compound  symmetry  case  functional  result
Fe2Co3Ni2  R3m  on the lattice of Ru2Co3Ni2  PBEsol  density of states N(E) averaged over approximately E_F ± 0.2 eV 1.212 states/eV per atom; spin polarization near the Fermi level -71.53 %; largest local spin magnetic moment μ_spin 2.572 Bohr magnetons
Au₄CuBi₄  I4̄2m, tetragonal  P = 6 GPa  r2SCAN  density of states N(E) averaged over approximately E_F ± 0.2 eV 0.430 states/eV per atom